{"formula": "the gas-phase dissociative electron attachment e⁻ + SiH2(SMe) → SiH(SMe)⁻ + H", "xc": "CCSD(T)//ωB97X-D3(BJ)", "remark": "not checked against measurements", "thermochemical threshold energy at 0 K [eV]": 1.50}
{"formula": "C adatom on free-standing phosphorene", "xc": "HSE06 hybrid DFT", "remark": "the same atoms are lower as another defect; not checked against measurements", "formation energy when neutral (from graphite) [eV]": 3.16}
{"formula": "Mg3Ni2Ga", "sg": "#227", "case": "r2SCAN structure", "xc": "HSE06 + Boltzmann transport with a constant mean free path", "remark": "the same calculation in r2SCAN missed its lab check", "apparent carrier density from the size of the mean Hall coefficient at 295 K [×10²² cm⁻³]": 4.19, "Hall mobility at 295 K per nm of mean free path [cm²/(V s)]": 1.03}
{"formula": "gas-phase reaction Al(EtCp) → Al + EtCp", "xc": "a collision-limit estimate on CCSD(T)//PBE0-D3(BJ) with Lindemann falloff", "remark": "not checked against measurements", "log10 of an upper bound on the rate constant in s⁻¹ (300 °C, in 100 Pa of N2)": -17.1}
{"formula": "hexagonal gallium(III) nitride", "case": "Fe–vacancy complex (Fe_Ga–V_N), charge +1, spin 5/2, about Cs symmetry, nucleus: Fe with 3 N at 1.93 to 1.94 Å, part of the defect and with the most spin", "xc": "r2SCAN on HSE06 geometries", "remark": "transition-metal guests' couplings missed their lab check; the orbital term is left out, and may be large", "isotropic ⁵⁷Fe hyperfine coupling a [MHz]": -6.18, "axial ⁵⁷Fe hyperfine coupling b (A∥ = a + 2b) [MHz]": -0.98}
{"formula": "the gas-phase dissociation V(SH)3 → V(SH)2 + SH", "xc": "r2SCAN-D4//ωB97X-D3(BJ)", "remark": "not checked against measurements", "bond dissociation energy at 0 K [eV]": 3.16}
{"formula": "rutile-phase TiO2 doped substitutionally with 1 Ca in place of Ti and interstitially with 2 H per 16 formula units", "case": "lowest arrangement found, stress-free, space group P1, the ideal rutile cell's axes a ≤ b", "xc": "DFT-LDA", "remark": "the same calculation in PBEsol on the r2SCAN+rVV10 structure missed its lab check; the rutile cell can't hold a distortion that may lower it", "optical permittivity along a": 6.77, "optical permittivity along b": 6.83, "optical permittivity along c": 7.80}
{"formula": "B on the Si site at the (112)[1-10] symmetric tilt grain boundary in C11b MoSi2", "case": "one solute atom per 0.82 nm²", "xc": "RPBE", "remark": "not checked against measurements", "Rice-Wang change in the work of separation per solute atom (negative if embrittling) (solute at its most stable site on either fracture surface) [eV]": 0.71}